| crystal | system | functional | remark | result |
|---|---|---|---|---|
| Si(111), with one H on each top Si atom | reaction Si-H* + SiH3(NiPr2) → Si-SiH3* + HNiPr2 (ligand exchange on a hydrogen-ended surface), 1.15 nm² cell | r2SCAN+rVV10 | - | change in the cell's outward dipole (after the step, with any gaseous product gone, from the surface before the step) 0.01 e Å |
| hydroxylated α-cristobalite SiO2(101) (4.9 OH/nm², single silanols) | etch step (*O)3Ti(OH) + HF(g) → (*O)3TiF + H2O(g) (HF replacing OH; Ti in place of the reacting Si atom), 1.63 nm² slab model | r2SCAN+rVV10 | the saddle covers only a later part of the step | change in the cell's outward dipole (at the transition state, from the surface before the step) 0.00 e Å |